With DFT (r2SCAN), we obtain for Y2Rh5AlB2 (P4/mbm) a mean interband ε2 from 800 to 2500 nm of 28. With DFT (r2SCAN), we obtain for Zn5Pd2Rh (I4/mmm) a mean interband ε2 from 800 to 2500 nm of 38. With r²SCAN+rVV10, we obtain for Sn3InSe4 (P4/mmm) a mean interband ε2 from 800 to 2500 nm of 23. Calculations on Sr5Ag2Sn (I4/mcm) with DFT (r2SCAN) yield a mean interband ε2 from 800 to 2500 nm of 26. Calculations on Ir2RhSi2 (P-3m1) with DFT (r2SCAN) yield a mean interband ε2 from 800 to 2500 nm of 18. Calculations on Rh5WSc2B2 (P4/mbm) with DFT (r2SCAN) yield a mean interband ε2 from 800 to 2500 nm of 25. With DFT (r2SCAN), we obtain for WMo4Si3 (I4/mcm) a mean interband ε2 from 800 to 2500 nm of 58. With DFT (r2SCAN), we obtain for Ni2LaAsN (Cmcm) a mean interband ε2 from 800 to 2500 nm of 27. With DFT (r2SCAN), we obtain for La2Mg15In2 (R-3m) a mean interband ε2 from 800 to 2500 nm of 62. With DFT (r2SCAN), we obtain for ZrGaSb (Fdd2) a mean interband ε2 from 800 to 2500 nm of 31. Calculations on Zn3Pt2Ti (C2/m) with DFT (r2SCAN) yield a mean interband ε2 from 800 to 2500 nm of 35. With DFT (r2SCAN), we obtain for TiMgSc2N (P4/mmm) a mean interband ε2 from 800 to 2500 nm of 20. Calculations on Au3Y8Te4Se (R-3m) with r²SCAN+rVV10 yield a mean interband ε2 from 800 to 2500 nm of 22. With DFT (r2SCAN), we obtain for TiAl3-type InPd3 (I4/mmm) a mean interband ε2 from 800 to 2500 nm of 23. Calculations on AlFeSi (I4mm) with DFT (r2SCAN) yield a mean interband ε2 from 800 to 2500 nm of 10. With DFT (r2SCAN), we obtain for Y3Ag4Ge2Si2 (Immm) a mean interband ε2 from 800 to 2500 nm of 18. Calculations on NiCu3O6 (Cmmm) with r²SCAN+U yield a mean interband ε2 from 800 to 2500 nm of 13. With DFT (r2SCAN), we obtain for Mg5Sb4 (Cmce) a mean interband ε2 from 800 to 2500 nm of 13. Calculations on SnPt8 (I4/mmm) with DFT (r2SCAN) yield a mean interband ε2 from 800 to 2500 nm of 48. With DFT (r2SCAN), we obtain for InPtPd (C2/m) a mean interband ε2 from 800 to 2500 nm of 27. Calculations on Ca2MoNi3P4 (P-4m2) with DFT (r2SCAN) yield a mean interband ε2 from 800 to 2500 nm of 22. With DFT (r2SCAN), we obtain for Sn2Ni3Se2 (R-3m) a mean interband ε2 from 800 to 2500 nm of 27. With DFT (r2SCAN), we obtain for Sc2Pt2Ge3 (Cmcm) a mean interband ε2 from 800 to 2500 nm of 24. With r²SCAN+rVV10, we obtain for BaSc2Bi2 (I4/mmm) a mean interband ε2 from 800 to 2500 nm of 5.2.